At the r2SCAN level, Au8GeSb2 (C2/m) shows a volume per atom of 20.1 Å3/atom.